C<sub>10</sub>H<sub>14</sub>N<sub>8</sub>O<sub>4</sub>S<sub>2</sub> [P2<sub>1</sub>/c], point defect Vac<sub>H</sub>, 4e site (0.43, 0.11, 0.42) by r²SCAN+rVV10 with HSE06 band edges -> unpaired-spin count for q = +1 0.00, unpaired-spin count for q = 0 1, unpaired-spin count for q = -1 0.00